First-principles data

Within r2SCAN-D4//ωB97X-D3(BJ), the reactant-complex minimum on the gas-phase potential energy surface for the oxidative addition Mo(C6H6)(CO)2 + CH3CH2I → Mo(C2H5)(C6H6)I(CO)2 (singlet state) (remark: not checked against measurements) is found to have an enthalpy relative to the separated reactants at 298 K of -110.8 kJ mol⁻¹. the reactant complex of the gas-phase oxidative addition Rh(EtCp) + CH3CH2I → Rh(C2H5)(EtCp)I (total spin 1) was studied in ωB97M-V//ωB97X-D3(BJ) (remark: not checked against measurements), where its enthalpy relative to the separated reactants at 298 K equals -94.5 kJ mol⁻¹. Within r2SCAN-D4//ωB97X-D3(BJ), the reactant complex of the gas-phase reaction HfCp2Cl2 + cyclo[OSiH2OSiH2] → Hf(OSiH2OSiH2(cyclo[CHCHCHCHCH]))CpCl2 (singlet; second reactant: a molecular model of a siloxane ring of two Si; surface modeled: silica) (remark: not checked against measurements) is found to have an enthalpy relative to the separated reactants at 298 K of -43.3 kJ mol⁻¹. Within PBE0-D3(BJ)//ωB97X-D3(BJ), the product complex of the gas-phase ligand exchange Hf(C2H5)Cl3 + Zn(C2H5)2 → Hf(C2H5)2Cl2 + Zn(C2H5)Cl (singlet) (remark: not checked against measurements) is found to have an enthalpy relative to the separated reactants at 298 K of -37.3 kJ mol⁻¹. Within PW6B95-D3(BJ)//ωB97X-D3(BJ), the reactant complex of the gas-phase protolysis WHCp2(OH) + H2O → WCp2(OH)2 + H2 (singlet state) (remark: not checked against measurements) is found to have an enthalpy relative to the separated reactants at 298 K of -41.1 kJ mol⁻¹. the reactant-complex minimum on the gas-phase potential energy surface for the silylation ReCl5 + SiHCl3 → Re(SiCl3)Cl4 + HCl (total spin 1) was studied in r2SCAN-D4//ωB97X-D3(BJ) (remark: not checked against measurements; strong spin-orbit coupling is left out), where its enthalpy relative to the separated reactants at 298 K equals -8.6 kJ mol⁻¹. Within r2SCAN-D4//ωB97X-D3(BJ), the product complex of the gas-phase ligand exchange Pt(CH3)2(cod) + Al(C2H5)3 → Pt(C2H5)(CH3)(cod) + Al(C2H5)2(CH3) (singlet; cod: 1,5-cyclooctadiene) (remark: not checked against measurements) is found to have an enthalpy relative to the separated reactants at 298 K of -57.2 kJ mol⁻¹. the reactant complex of the gas-phase abstraction Pt(CH3)3Cp + O → Pt(CH2)(CH3)2Cp + OH (total spin 1) was studied in r2SCAN-D4//ωB97X-D3(BJ) (remark: not checked against measurements), where its enthalpy relative to the separated reactants at 298 K equals -40.4 kJ mol⁻¹.